Simulation summary

Within HSE06 hybrid DFT, FeMnCsO6 (P-31c, #163) (remark: not the ground state) is found to have a magnetic moment per atom of 0.4 μB/atom. FeB (Pnma, #62) (+−+− spin arrangement) was studied in HSE06 hybrid DFT, where its magnetic moment per atom equals 0.0 μB/atom. Experimentally, FeB (Pnma) has a saturation moment per atom of 0.56 μB (extrapolated to 0 K). V2SrO5 (Pmmn, #59) was studied in HISS, where its magnetic moment per atom equals 0.0 μB/atom. Bi2FeF8 (C2/m, #12) (biaxial ε_∥ = +1%, (001) plane) was studied in r2SCAN+rVV10, where its magnetic moment per atom equals 0.4 μB/atom. ZnCr (P4/nmm, #129) (parallel (FM) spin order) was studied in DFT-LDA, where its magnetic moment per atom equals 0.0 μB/atom. V5Te4 (I4/m, #87) (sheared by +1.5% between the [001] and [110] axes) was studied in DFT (PBEsol), where its magnetic moment per atom equals 0.0 μB/atom. 1T-VSe2 (P-3m1) (at 1.5 GPa) was studied in DFT (PBEsol), where its magnetic moment per atom equals 0.2 μB/atom. Within DFT-LDA, MoNbBa2O6 (Fm-3m, #225) (under 20 GPa) (remark: not the ground state) is found to have a magnetic moment per atom of 0.0 μB/atom. Pt7CoSi2 (I4/mmm, #139) was studied in LAK, where its magnetic moment per atom equals 0.3 μB/atom. Within DFT (PBEsol), Ag2MnSeO6 (R3) is found to have a magnetic moment per atom of 0.3 μB/atom. Within DFT (PBEsol), MnAlBSnO6 (R3, #146) (using the HgAlBSnO6 cell parameters) is found to have a magnetic moment per atom of 0.5 μB/atom. Within HISS, UFe4Si4 (I4/m) (+2.4% biaxial strain in the (001) plane) (remark: not the ground state) is found to have a magnetic moment per atom of 0.6 μB/atom.